Simulation summary

compound & system & method & distance from the Ru atom to its nearest neighbour, B (charge +2) [Å] & distance from the Ru atom to its nearest neighbour, B (charge +1) [Å] & distance from the Ru atom to its nearest neighbour, B (charge 0) [Å] & distance from the Ru atom to its nearest neighbour, N (charge -1) [Å] & distance from the Ru atom to its nearest neighbour, N (charge -2) [Å] \\
\hline
zincblende boron nitride & ruthenium at an interstitial site & r²SCAN & 1.90 & 1.92 & 1.93 & 1.80 & 1.81 \\